Computed values

Crystal & Functional & Poisson's ratio ν$_H$ in the Hill approximation & Aggregate compressional wave velocity V$_P$ [km s⁻¹] & Speed of sound (shear waves, polycrystal) [km s⁻¹] & Θ$_D$ (elastic) [K] \\
\hline
half-Heusler TiNiSi & PBE+SOC & 0.253 & 7.396 & 4.256 & 577.5 \\